Ruddlesden-Popper Sr2MnO4 ([100]–[001] shear strain: +1.12%) was studied in LDA (remark: doubtful), where its directionally averaged hole effective mass (harmonic mean) equals 2.928 m_e.
YZnGaO4 in R3m was studied in r2SCAN, where its directionally averaged hole effective mass (harmonic mean) equals 1.716 m_e.
Within PBE, ordered Sn0.5Si0.5O2 in F-43m (remark: doubtful) is found to have a directionally averaged hole effective mass (harmonic mean) of 2.253 m_e.
Within r2SCAN, Pb3ZrTi2O9 in Cmmm (pressure: 2 GPa) (remark: doubtful) is found to have a directionally averaged hole effective mass (harmonic mean) of 0.501 m_e.
BaNCTeCl in P21/m was studied in PBE (remark: doubtful), where its directionally averaged hole effective mass (harmonic mean) equals 1.708 m_e.
Al2B3N4P in Imm2 was studied in PBE (remark: doubtful), where its directionally averaged hole effective mass (harmonic mean) equals 0.416 m_e.
zirconia in Pbcn was studied in PBE, where its directionally averaged hole effective mass (harmonic mean) equals 2.463 m_e.
InGaZnO4 in R3m (+1.5% biaxial strain in the (0001) plane) was studied in PBE (remark: doubtful), where its directionally averaged hole effective mass (harmonic mean) equals 1.002 m_e.